Simulation summary

According to OFR2, γ′-AlPt3 (under biaxial strain of -2.4% in the (001) plane) has an average volume per atom of 14.2 A^3/atom.
According to hybrid DFT (HSE06), rock-salt SrO (Fm-3m) (-1.2% biaxial strain in the (110) plane) has a calculated minimum vertical band gap of 4.828 eV. In the lab, unstrained SrO (NaCl structure, Fm-3m) shows a smallest direct gap of 5.79 eV (2 K, at X).